Calculations on orthorhombic potassium thioantimonate with DFT-PBE yield a distance from S to its farthest first-shell neighbor of 2.376 Å.
With rev-vdW-DF2, we obtain for Ge₄SSe₂Te (Pm) (+3% uniaxial strain along [001]) a distance from S to its farthest first-shell neighbor of 2.527 Å and an average transverse strain of -0.459 %.
With DFT-PBE, we obtain for Pb₆S₃SeTe₂ (P2/m) (-1.5% biaxial strain in the (001) plane) a distance from S to its farthest first-shell neighbor of 3.116 Å and an ε⊥ (normal to the (001) plane) of 1.532 %.
With DFT-r2SCAN, we obtain for mercury thiogallate (Ama2) (+1.2% biaxial strain in the (001) plane) a distance from S to its farthest first-shell neighbor of 2.558 Å and an ε⊥ (normal to the (001) plane) of -1.406 %.
With rev-vdW-DF2, we obtain for β-SnS (Cmcm) (-2.4% uniaxial strain along [001]) a distance from S to its farthest first-shell neighbor of 2.891 Å and an average transverse strain of 0.729 %.
Calculations on RbNa₅S₆ (Amm2) (+1.5% biaxial strain in the (010) plane) with DFT (LDA) yield a distance from S to its farthest first-shell neighbor of 2.151 Å and an ε⊥ (normal to the (010) plane) of -1.242 %.
With DFT-PBE, we obtain for PbZrS₃ (Pnma) a distance from S to its farthest first-shell neighbor of 2.906 Å.
Calculations on MgSn2Cd2S5 (Imm2) (+0.8% biaxial strain in the (010) plane) with DFT-PBEsol yield a distance from S to its farthest first-shell neighbor of 2.907 Å and an ε⊥ (normal to the (010) plane) of -0.453 %.